First-principles data

rutile-type ZrO2 (space group P42/mnm), (001) surface, 6.5 Å film by LAK (remark: doubtful: it includes the strain energy of another functional's geometry) -> surface energy 1.62 J/m2 [observed: ZrO2 (monoclinic, P21/c): mean surface energy = 2.9 J/m² (surface enthalpy, hydrated surface, averaged over facets, calorimetry on nanoparticles)]
AlB2-type HfB2 (space group P6/mmm), (11-20) surface, d_slab = 9.4 Å by PET-OMAD-S (machine-learned potential) -> surface energy 3.43 J/m2
Ru2Si (space group Pnma), (001) surface, 7.4 Å film by MACE-MPA-0 (machine-learned potential) -> surface energy 2.33 J/m2
CoCu2 (space group I4/mmm), (110) surface, d_slab = 3.5 Å by r2SCAN (remark: doubtful: it includes the strain energy of another functional's geometry) -> surface energy 1.93 J/m2
TlBiTe2 (space group R-3m), (11-20) surface, d_slab = 11.2 Å by PBEsol -> surface energy 0.43 J/m2
rock-salt CsCl (space group Fm-3m), (001) surface, 10.6 Å film by CHGNet 0.3.0 (machine-learned potential) -> surface energy 0.07 J/m2
Pb3Cd2Se5 (space group C2/m), (010) surface, d_slab = 6.0 Å by r2SCAN -> surface energy 0.17 J/m2
CuPt-ordered InAlP2 (space group R3m), (11-20) surface, d_slab = 8.1 Å by MACE-MPA-0 (machine-learned potential) -> surface energy 0.65 J/m2
LiBaBi (space group P-62m), (10-10) surface, d_slab = 7.3 Å by revTPSS (remark: doubtful: it includes the strain energy of another functional's geometry) -> surface energy 0.60 J/m2
MgAl (space group R-3m), (10-10) surface, d_slab = 3.5 Å by SevenNet-0 (machine-learned potential) -> surface energy 0.82 J/m2
TiPtSi (space group Pnma), (010) surface, 7.6 Å film by r2SCAN (remark: doubtful: it includes the strain energy of another functional's geometry) -> surface energy 2.41 J/m2
wurtzite CdTe (space group P6_3mc), (10-10) surface, d_slab = 4.0 Å by PBE -> surface energy 0.16 J/m2
TiHfCN (space group R3m), (11-20) surface, 4.7 Å film by r2SCAN+SOC (remark: doubtful: it includes the strain energy of another functional's geometry) -> surface energy 3.51 J/m2
monoclinic AlNbO4 (space group C2/m), (100) surface, 11.7 Å film by PET-MAD-S 1.6+D3(BJ) (machine-learned potential) -> surface energy 1.72 J/m2
Heusler MnNi2Ge, (110) surface, d_slab = 8.1 Å by LDA (remark: doubtful: it includes the strain energy of another functional's geometry) -> surface energy 1.82 J/m2
Sb2SSeTe (space group P21/m), (010) surface, 6.1 Å film by rVV10 (remark: doubtful: it includes the strain energy of another functional's geometry) -> surface energy 0.57 J/m2
NiAg3 (space group Pm-3m), (111) surface, d_slab = 9.2 Å by PET-OMat-S (machine-learned potential) -> surface energy 0.90 J/m2
FeCoPd (space group I4mm), (110) surface, 5.8 Å film by PBEsol -> surface energy 2.23 J/m2
beta-Si3N4 (space group P6_3/m), (0001) surface, d_slab = 4.4 Å by PBE+D3(BJ) (remark: doubtful: it includes the strain energy of another functional's geometry) -> surface energy 3.14 J/m2 [observed: Si3N4 (phase not stated): mean surface energy = 1.8 J/m² (clean powder surface)]
SiSe2 (space group I-42d), (110) surface, d_slab = 6.0 Å by PBE -> surface energy 0.45 J/m2
Co2GaAl2 (space group P3m1), (11-20) surface, d_slab = 8.0 Å by PBEsol -> surface energy 1.89 J/m2
Sc2InN3 (space group C2/m), (100) surface, d_slab = 13.6 Å by LDA (remark: doubtful: it includes the strain energy of another functional's geometry) -> surface energy 1.23 J/m2
CaMn2P2 (space group P-3m1), (11-20) surface, 3.7 Å film by PET-OMat-S (machine-learned potential) -> surface energy 1.09 J/m2
Mg2ZnO3 (space group C2/m), (001) surface, d_slab = 17.0 Å by rigid-ion Morse (force field) -> surface energy 1.58 J/m2